Calculated properties

monoclinic zirconium oxide in P2$_{1}$/c, nearest-neighbor H$_{\mathrm{i}}$–Mg$_{\mathrm{Zr}}$ pair, charge 0, spin 1/2, about C1 symmetry, nucleus: Zr with 7 O at 2.05 to 2.31 Å, 2.12 Å from the atom with the most spin by DFT-HSE06 (remark: this charge is never the stable one; the isotropic part lacks core polarization) => axial ⁹¹Zr hyperfine coupling b (A∥ = a + 2b) 0.49 MHz
HfZrO$_{4}$ (HZO) in Pc, nearest-neighbor N$_{\mathrm{O}}$–F$_{\mathrm{O}}$ pair, polar orthorhombic phase, Hf and Zr in alternate (001) planes, charge -1, spin 1/2, on the O site with 1 Hf and 2 Zr at a mean 2.11 Å and the O site with 2 Hf and 2 Zr at a mean 2.19 Å, about C1 symmetry, nucleus: Zr with 7 O at 2.08 to 2.21 Å, 3.31 Å from the atom with the most spin by DD-PBE0 on HSE06 geometries (remark: hardly checked against measurements for such a metal; the orbital term is left out, and may be large; the isotropic part lacks core polarization) => axial ⁹¹Zr hyperfine coupling b (A∥ = a + 2b) -3.70 MHz